Measurements on SrCl2 (Fm-3m) find a band gap of 7.5 eV. We ran r²SCAN on fluorite-type strontium chloride and found that its calculated band gap is 5.9 eV.